NiZrTe5 (space group Cmcm) / r2SCAN+rVV10 / calculated energy gap: 0.00 eV
trigonal Li2PoF6 (space group P-31m) / r2SCAN meta-GGA / volume: 11.8 A^3/atom
BaB2S4 (space group I422), temperature: 300 / Boltzmann equation in PET-MAD, on a structure that the potential relaxed and DFT didn't / off-diagonal share of the lattice thermal conductivity at 300 K in an MLIP-based BTE calculation: 3 % / four-phonon scattering fraction for heat-carrying phonons at 300 K (BTE, MLIP): 10 % / phonon mean-free-path at a normalised accumulated thermal conductivity of 0.5 at 300 K (Peierls–Boltzmann equation, ML interatomic potential): 24.1 nm
orthorhombic bismuth metasilicate (space group Aem2) / r2SCAN meta-GGA / magnetization M: 0.00 μ_B/atom
orthorhombic TlAlO2 (space group Pnma) / r2SCAN meta-GGA / DOS effective mass of electrons mde: 1.97 m₀ / lightest principal electron mass: 0.39 m₀ / electron effective mass in the heaviest direction: 0.89 m₀ / interband spacing to the next-higher band at the electron band edge: 0.00 eV / hole DOS mass: 4.50 m₀ / mh* along the lightest direction: 1.32 m₀
trigonal TlInTe (space group P-3m1) / r2SCAN+rVV10 / calculated energy gap: 0.00 eV
trigonal lithium silicofluoride (space group P-31m), no spin / r2SCAN meta-GGA / heat of formation: -3.35 eV/atom [observed: Li2SiF6 (P321): formation enthalpy = -2880 kJ/mol, or -3.317 eV/atom (298.15 K)]
monoclinic Li2PdCl4 (space group C2/m) / r2SCAN meta-GGA / magnetization M: 0.00 μ_B/atom
cubic LiMgAgZn (space group F-43m) / r2SCAN meta-GGA / heat of formation: -0.14 eV/atom
CsKCdSiS4 (space group I-4) / r2SCAN meta-GGA / mass density: 3.26 g cm⁻³ / signed distance to the hull of all other phases (positive above): 32 meV atom⁻¹
rhombohedral Na2BiAuCl6 (space group R3) / r2SCAN meta-GGA / calculated direct band gap: 3.08 eV
tetragonal Mg2Ir5ZnB2 (space group P4/mbm) / a learned potential, at 300 K with vibrations, on a structure that the potential relaxed and DFT didn't / volume at 300 K from a machine-learned potential including vibrational effects: 12.87 A^3/atom
rhombohedral sodium trichloride (space group R-3m) / r2SCAN meta-GGA / ion-clamped dielectric constant (r²SCAN): 3.09
LuPaO4 (space group I41/amd), no spin / r2SCAN meta-GGA / heat of formation: -3.98 eV/atom
tetragonal TiGeTe (space group P4/nmm) / optB86b-vdW / heat of formation: -0.60 eV/atom
La3Mg2Be2Si4 (space group Pmmm) / r2SCAN meta-GGA / heat of formation: -0.58 eV/atom
rhombohedral silver tantalate (space group R-3c), temperature: 300 / r2SCAN meta-GGA / 4ph scattering rate Γ_4ph normalised by the total rate for heat-carrying modes at 300 K (BTE with r2SCAN force constants): 18 % / MFP below which phonons contribute 50% of κ_lat at 300 K (r²SCAN, BTE): 5.1 nm
monoclinic potassium pyrosulphate (space group C2/m) / HSE06 hybrid DFT / calculated direct band gap: 7.22 eV
monoclinic sodium sulfhydrate (space group P21/m) / rev-vdW-DF2 / volume: 16.9 A^3/atom
tetragonal Mn2ON (space group P4/mmm) / r2SCAN meta-GGA / highest magnetic moment on any atom: 3.92 Bohr magnetons / magnetization: 0.00 T / spin polarization ratio at the Fermi energy (absolute value): 0.0 % / energetic preference for ferromagnetism over the lowest-lying alternative ordering: -98 meV per magnetic atom
(HF)3(NO2F) (space group P1) / rev-vdW-DF2 / heat of formation: -1.17 eV/atom
tetragonal Ti2OsC (space group I4mm) / r2SCAN meta-GGA / −ε′/ε″ (450 nm): 0.00 / R at 450 nm: 61 % / polarization contrast in reflectance at 450 nm: 12 points
monoclinic dimercury oxide (space group C2/c) / r2SCAN meta-GGA / volume: 20.5 A^3/atom
monoclinic zirconium nitride fluoride (space group P21/c) / r2SCAN+rVV10 / magnetization M: 0.00 μ_B/atom